DFT results

Calculations on the BaSb2Zn2 (201) surface [Pnma] with PBEsol yield a surface formation energy of 0.53 J m-2.
With r2SCAN, we obtain for the In6Mg2Sn (010) surface [P-1] a surface formation energy of 0.49 J m-2.
With r2SCAN+rVV10, we obtain for the CdGaSbTe (01-18) surface [R3m] a surface formation energy of 0.49 J m-2.
Calculations on the AlHf4P (332) surface [I422] with r2SCAN yield a surface formation energy of 2.16 J m-2.
With r2SCAN, we obtain for the MgSc2Si2 (301) surface [P4/mbm] a surface formation energy of 1.51 J m-2.
Calculations on the (100) surface of Sr2Cd6In [Cmcm] with r2SCAN yield a surface formation energy of 0.64 J m-2.
With r2SCAN, we obtain for the (001) surface of VO2(B) [C2/m] a surface formation energy of 0.58 J m-2.
Calculations on the CoFe4V (10-14) surface [P3m1] with r2SCAN yield a surface formation energy of 2.78 J m-2.
With r2SCAN, we obtain for the Fe3GaTa2 (11-23) surface [P63/mmc] a surface formation energy of 2.80 J m-2.
With r2SCAN, we obtain for the As3CuGe2 (100) surface [Cc] a surface formation energy of 0.74 J m-2.
Calculations on the C3O2Zr6 (001) surface [C2/m] with r2SCAN yield a surface formation energy of 1.63 J m-2.
With r2SCAN, we obtain for the AuLaLi2 (001) surface [Pmmn] a surface formation energy of 0.66 J m-2.
Calculations on the Se3Sn2Tl (011) surface [Immm] with r2SCAN+rVV10 yield a surface formation energy of 0.31 J m-2.
Calculations on the CsO8ScW2 (0001) surface [P-3m1] with r2SCAN+rVV10 yield a surface formation energy of 0.28 J m-2.
Calculations on the OsSSb (11-1) surface [P21/c] with r2SCAN+rVV10 yield a surface formation energy of 1.52 J m-2.
With r2SCAN+rVV10, we obtain for the BeP2 (11-1) surface [C2/c] a surface formation energy of 1.06 J m-2.
With r2SCAN+rVV10, we obtain for the In2PbSe (110) surface [I-42d] a surface formation energy of 0.38 J m-2.
With r2SCAN, we obtain for the Ca3O6W (011) surface [P21/c] a surface formation energy of 1.23 J m-2.
Calculations on the ordered GeTe0.5Se0.5 (10-2) surface [Pm] with r2SCAN+rVV10 yield a surface formation energy of 0.32 J m-2.
With r2SCAN, we obtain for the ordered In0.5Al0.5Te (110) surface [I4/mcm] (remark: may be polar) a surface formation energy of 0.40 J m-2.
With r2SCAN, we obtain for the Cr2MgNb2S8 (110) surface [Imm2] a surface formation energy of 0.45 J m-2.
With r2SCAN+U, we obtain for the La2MgNiO6 (01-12) surface [R-3] (spin-restricted) (remark: may be polar) a surface formation energy of 1.84 J m-2.
With r2SCAN, we obtain for the CoNbSn (210) surface [F-43m] (spin-restricted) a surface formation energy of 2.47 J m-2.
With r2SCAN, we obtain for the (21-31) surface of Th3UN6 [R-3] a surface formation energy of 1.30 J m-2.